DFT results

formula  space group  case  measured  functional  remark  result
AlInScN3  P3m1, #156  -  -  AM05  doubtful  directional harmonic mean hole mass ⟨1/mh*⟩⁻¹ 0.702 m_0
SnMgK2O4  F-43m, #216  -  -  PBE  doubtful  directional harmonic mean hole mass ⟨1/mh*⟩⁻¹ 2.586 m_0
GeMoN2F4  Amm2, #38  -  -  mBJ  doubtful  directional harmonic mean hole mass ⟨1/mh*⟩⁻¹ 5.091 m_0
ZnSe  R3m, #160  -  ZnSe (F-43m): hole mass = 0.6 m_e (density-of-states)  r2SCAN  -  directional harmonic mean hole mass ⟨1/mh*⟩⁻¹ 0.303 m_0
SrCa2P2O8  R-3m, #166  -  -  vdW-DF-cx  -  directional harmonic mean hole mass ⟨1/mh*⟩⁻¹ 1.934 m_0
ZrHfSi2O8  I-4m2, #119  -  -  PBE  -  directional harmonic mean hole mass ⟨1/mh*⟩⁻¹ 2.499 m_0
CdMgGe2O6  Pmn2_1, #31  on the lattice of MgCdSn2O6  -  PBE  -  directional harmonic mean hole mass ⟨1/mh*⟩⁻¹ 1.816 m_0
PbTi2SiO8  P3m1  at 2 GPa  -  LDA  doubtful  directional harmonic mean hole mass ⟨1/mh*⟩⁻¹ 1.897 m_0
HfGa2CaO6  R-3, #148  at 3 GPa  -  PBEsol  doubtful  directional harmonic mean hole mass ⟨1/mh*⟩⁻¹ 2.146 m_0
TiSn2HfO8  C2/m, #12  -  -  LAK  -  directional harmonic mean hole mass ⟨1/mh*⟩⁻¹ 1.724 m_0
ZnGeO2  Cmc21  -  -  rev-vdW-DF2  -  directional harmonic mean hole mass ⟨1/mh*⟩⁻¹ 0.708 m_0
SnC  P6_3mc, #186  +1% biaxial strain in the (0001) plane  -  GLLB-SC  -  directional harmonic mean hole mass ⟨1/mh*⟩⁻¹ 0.188 m_0
Li4RbCsCl6  C2/m, #12  +1% biaxial strain in the (001) plane, other dimensions held  -  PBE  -  directional harmonic mean hole mass ⟨1/mh*⟩⁻¹ 1.311 m_0; E(ε) − E(0) 0.613 meV atom⁻¹; mean in-plane stress (negative in compression) 0.513 GPa
BaSrZr2O6  Amm2  +2.25% shear strain between [100] and [010]  -  PBEsol  doubtful  directional harmonic mean hole mass ⟨1/mh*⟩⁻¹ 1.284 m_0
ordered Zr0.5Ti0.5Cl4  P2, #3  +0.5% biaxial strain in the (001) plane  -  r2SCAN  doubtful  directional harmonic mean hole mass ⟨1/mh*⟩⁻¹ 1.914 m_0
alpha-Si3N4  -  +1% biaxial strain in the (0001) plane, other dimensions held  -  PBEsol  doubtful  directional harmonic mean hole mass ⟨1/mh*⟩⁻¹ 1.351 m_0
ordered SnS0.25Se0.75  Pm, #6  +2% uniaxial strain along [001]  -  PBE  doubtful  directional harmonic mean hole mass ⟨1/mh*⟩⁻¹ 0.354 m_0
PbCaTe2  P4/mmm, #123  -  -  LDA  -  directional harmonic mean hole mass ⟨1/mh*⟩⁻¹ 0.103 m_0
ordered Si1.25Ge1.75N4  P1, #1  -  -  r2SCAN  doubtful  directional harmonic mean hole mass ⟨1/mh*⟩⁻¹ 1.442 m_0
TiBaO3  I4/m, #87  -1% biaxial strain in the (001) plane  -  r2SCAN  -  directional harmonic mean hole mass ⟨1/mh*⟩⁻¹ 2.151 m_0; E(ε) − E(0) 1.327 meV atom⁻¹; mean in-plane stress (negative in compression) -1.188 GPa
MnMgSSe  Pmm2, #25  -  -  PW91+U  not the ground state  directional harmonic mean hole mass ⟨1/mh*⟩⁻¹ 0.461 m_0; maximum spin magnetic moment on a single atom 4.596 μ_B
MgCdZnO3  P3m1  -1% biaxial strain in the (0001) plane  -  PBE  -  directional harmonic mean hole mass ⟨1/mh*⟩⁻¹ 1.050 m_0
Sn3HfS8  R-3m, #166  +1.5% biaxial strain in the (0001) plane, other dimensions held  -  r2SCAN  doubtful  directional harmonic mean hole mass ⟨1/mh*⟩⁻¹ 1.120 m_0
WMoTe4  -  sheet  -  PBE  -  directional harmonic mean hole mass ⟨1/mh*⟩⁻¹ 0.542 m_0